Simulation summary

formula, symmetry, system, method, remark, result
Fe3Pt12Al, P4/mmm, -, PBEsol, not the ground state, magnetic moment 0.8 μB/atom
GaNbCN, "P-6m2, no. 187", in the ScNbCN lattice, TPSS, -, density of states within about 0.2 eV of the Fermi level 0.572 states/eV per atom
Cr2GaN, R3m, -, HSE06, -, magnetic moment 1.3 μB/atom
intermetallic LiNbFeSn, "F-43m, no. 216", "(001) in-plane biaxial strain of +1%, no out-of-plane cell relaxation", r2SCANh, -, computed band gap 1.3 eV